Calculated properties

## NH-terminated TiN(111) (1 ML of NH on the sites of the next N layer), C atom (in C6H18N3Ti; bonded to 3 H and C; one of 2 alike) of the adsorbed product of the step N-Ti(NEtMe)3* + NH3 → N-Ti(NH2)(NEtMe)2* + HNEtMe (earlier: Ti(NEtMe)4 binds at N-H and loses NEtMe as HNEtMe), coverage = 1.08/nm2
r²SCAN ΔSCF on r²SCAN+rVV10 geometries results
remark: not checked against measurements; an idealized termination; the product may have lower forms; the hole is probably overscreened in this small cell; a charge-transfer final state, so the main line may lie higher
core-level C 1s binding-energy shift (relative to C bonded to 3 H and C in gaseous Ti(NEtMe)4, after adding the adsorbate-free surface's work function): -1.64 eV
final-state (screening) part of the C 1s shift (relative to C bonded to 3 H and C in gaseous Ti(NEtMe)4, after adding the adsorbate-free surface's work function): -0.93 eV

## H-terminated Si0.5Ge0.5(100)-(2×1) (one H per dimer atom), C atom (in C4H10AlO; bonded to H, O and 2 C) of the adsorbed product of the step Si-H* + AlMe2(OiPr) → Si-AlMe(OiPr)* + CH4, coverage = 0.82/nm2
PBEsol ΔSCF on r²SCAN+rVV10 geometries results
remark: not checked against measurements; one random arrangement of the alloy; the product may have lower forms
core-level C 1s binding-energy shift (relative to C bonded to H, O and 2 C in gaseous AlMe2(OiPr)): -1.09 eV